Q: What does r2SCAN give for the (331) surface plane of LuAcAg2 (No. 225)?
A: The surface energy per unit area is 0.92 J/m2.

Q: What does r2SCAN give for the (211) surface plane of Heusler Rh2ZrSn (No. 225)?
A: The surface energy per unit area is 1.51 J/m2.

Task: estimate the r2SCAN result for the (11-1) surface plane of KPt2P2 (No. 12).
Answer: surface energy per unit area 0.42 J/m2

As measured, the (110) surface of Si (Fd-3m) has a surface energy of 1.81 J/m² (single crystal, (110) face, double cantilever beam).
Task: estimate the r2SCAN result for the (110) surface plane of diamond cubic Si.
Answer: surface energy per unit area 1.73 J/m2

Q: What does r2SCAN+rVV10 give for the (010) surface of NaGaIBr (Cmcm)?
A: The surface energy per unit area is 0.18 J/m2.

Q: What does r2SCAN+rVV10 give for the (0001) surface plane of CdBr (No. 164)?
A: The surface energy per unit area is 0.10 J/m2.

Q: What does PBE give for the (311) surface of Mg2Pb (Fm-3m)?
A: The surface energy per unit area is 0.50 J/m2.

Q: What does r2SCAN give for the (12-1) surface plane of Nd2MgTiO6 (No. 11)?
A: The surface energy per unit area is 1.28 J/m2.